According to r²SCAN, LaRh2Al5 (Immm) has an electrons per atom (filled shells, Al 3p) of 2.0 and a band centre from the Fermi level (filled shells, Al 3p) of -3.31 eV.

At the r²SCAN level, the nickel vanadium sulfide Ni3VS4 (P-43m) shows an electrons per atom (filled shells, Ni 3d) of 8.7, a band centre from the Fermi level (filled shells, Ni 3d) of -2.05 eV, an electrons per atom (filled shells, V 3d) of 4.1, a band centre from the Fermi level (filled shells, V 3d) of -2.93 eV, an electrons per atom (filled shells, S 3p) of 4.6 and a band centre from the Fermi level (filled shells, S 3p) of -4.40 eV.

At the r2SCAN+rVV10 level, C22H22CuN8O4 (P-1) shows an electrons per atom (filled shells, N 2p) of 3.7, a band centre from the valence band top (filled shells, N 2p) of -4.78 eV, an electrons per atom (filled shells, H 1s) of 0.6 and a band centre from the valence band top (filled shells, H 1s) of -6.30 eV.

At the r²SCAN level, WFe4Pt5 (P4/mmm) shows an electrons per atom (filled shells, W 5d) of 4.9, a band centre from the Fermi level (filled shells, W 5d) of -3.37 eV, an electrons per atom (filled shells, Fe 3d) of 6.5, a band centre from the Fermi level (filled shells, Fe 3d) of -3.30 eV, an electrons per atom (filled shells, Pt 5d) of 9.0 and a band centre from the Fermi level (filled shells, Pt 5d) of -4.01 eV.